| compound | system | functional | remark | result |
|---|---|---|---|---|
| bare Cu(111) | ordered monolayer of the carboxylic acid C19H38O2 (R-COOH → RCOO* + ½ H2, R = octadecyl) | rev-vdW-DF2 | this kind of calculation missed its lab check | packing density with the lowest energy per molecule (out of 3.64, 4.55 and 5.21) 5.21 molecules/nm² |
| α-SiO2(0001) (quartz) bearing 9.7 geminal Si-OH groups per nm² | ordered monolayer of the silanetriol C8H20O3Si (O-H* + R-Si(OH)3 → O-Si(OH)2R* + H2O, R = octyl) | BEEF-vdW on rev-vdW-DF2 geometries | this kind of calculation missed its lab check; the silanes aren't cross-linked | packing density with the lowest energy per molecule (out of 3.25 and 4.87) 4.87 molecules/nm² |
| bare Mo(110) | ordered monolayer of the thiol C12H10S (R-SH → RS* + ½ H2, R = biphenyl-4-yl) | optB88-vdW on rev-vdW-DF2 geometries | this kind of calculation missed its lab check | packing density with the lowest energy per molecule (out of 3.58, 4.09 and 4.77) 3.58 molecules/nm² |
| bare Cu2O(111) | ordered monolayer of the sulfonic acid C18H38O3S (R-SO3H → RSO3* + H*, R = octadecyl, H* on a surface anion) | optB88-vdW on rev-vdW-DF2 geometries | this kind of calculation missed its lab check; a non-stoichiometric surface may be more stable; at one density or more, not every molecule is bonded to the surface; at one density or more, protons moved, so the layer isn't quite the equation's product; at one density or more, includes a rearrangement of the surface | packing density with the lowest energy per molecule (out of 3.23 and 4.84) 3.23 molecules/nm² |
| (-111) face of bare monoclinic HfO2 | ordered monolayer of the amine C10H6F17N (R-NH2 → RNH2*, R = 1H,1H,2H,2H-perfluorodecyl) | r2SCAN+rVV10 on rev-vdW-DF2 geometries | this kind of calculation missed its lab check | packing density with the lowest energy per molecule (out of 2.29 and 3.44) 2.29 molecules/nm² |
| H-terminated Si(111) (one H per surface Si atom) | ordered monolayer of the alkene C13H26 (Si-H* + R-CH=CH2 → Si-CH2CH2R*, R = undecyl) | optB88-vdW on rev-vdW-DF2 geometries | this kind of calculation missed its lab check | packing density with the lowest energy per molecule (out of 3.13, 3.91 and 5.21) 3.91 molecules/nm² |
| bare Ru(0001) | ordered monolayer of the carboxylic acid C7H6O2 (R-COOH → RCOO* + ½ H2, R = phenyl) | r2SCAN+rVV10 on rev-vdW-DF2 geometries | this kind of calculation missed its lab check | packing density with the lowest energy per molecule (out of 3.17, 3.97 and 4.54) 3.97 molecules/nm² |
| bare α-Al2O3(0001) | ordered monolayer of the carboxylic acid C13H10O2 (R-COOH → RCOO* + H*, R = biphenyl-4-yl, H* on a surface anion) | BEEF-vdW on rev-vdW-DF2 geometries | this kind of calculation missed its lab check | packing density with the lowest energy per molecule (out of 2.56, 3.41 and 5.11) 3.41 molecules/nm² |
| OH/NH-terminated β-Si3N4(0001) (6.0 and 6.0 nm⁻², respectively) | ordered monolayer of the silanetriol C18H40O3Si (O-H* + R-Si(OH)3 → O-Si(OH)2R* + H2O, R = octadecyl) | rev-vdW-DF2 | this kind of calculation missed its lab check; the silanes aren't cross-linked | packing density with the lowest energy per molecule (out of 2 and 4) 2.00 molecules/nm² |
| clean (101) facet of anatase-phase TiO2 | ordered monolayer of the alcohol C4H10O (R-OH → RO* + H*, R = butyl, H* on a surface anion) | BEEF-vdW on rev-vdW-DF2 geometries | this kind of calculation missed its lab check; at one density or more, protons moved, so the layer isn't quite the equation's product | packing density with the lowest energy per molecule (out of 2.58, 3.45 and 5.17) 3.45 molecules/nm² |
| clean TiN(100) | ordered monolayer of the carboxylic acid C3H6O2 (R-COOH → RCOO* + ½ H2, R = ethyl) | BEEF-vdW on rev-vdW-DF2 geometries | this kind of calculation missed its lab check | packing density with the lowest energy per molecule (out of 3.2, 3.74 and 4.48) 4.48 molecules/nm² |
| (001) face of bare monoclinic WO3 | ordered monolayer of the carboxylic acid C13H10O2 (R-COOH → RCOO* + H*, R = biphenyl-4-yl, H* on a surface anion) | rev-vdW-DF2 | this kind of calculation missed its lab check; at one density or more, protons moved, so the layer isn't quite the equation's product | packing density with the lowest energy per molecule (out of 1.84 and 3.69) 3.69 molecules/nm² |